{"compound": "zinc-blende GaSb", "space_group": "F-43m", "system": "+0.75% shear strain between [110] and [001]", "method": "PET-OMat-S (machine-learned potential)", "energy relative to the unstrained cell [meV/atom]": 0.212, "shear stress [GPa]": 0.296}
{"compound": "In5As2Sb3", "space_group": "Imm2", "system": "-3% biaxial strain in the (001) plane", "method": "DFT-LDA", "energy relative to the unstrained cell [meV/atom]": 12.88, "mean in-plane stress, positive in tension [GPa]": -2.272}
{"compound": "cubic TiMnRhGe (titanium manganese rhodium germanide)", "space_group": "No. 216", "system": "under biaxial strain of -1.6% in the (001) plane", "method": "DFT-LDA", "energy relative to the unstrained cell [meV/atom]": 8.855, "mean in-plane stress, positive in tension [GPa]": -7.103}
{"compound": "rock-salt strontium sulfide", "space_group": "No. 225", "system": "-0.8% [111] uniaxial strain", "method": "DFT (PBEsol)", "energy relative to the unstrained cell [meV/atom]": 0.370, "uniaxial stress, positive in tension [GPa]": -0.533}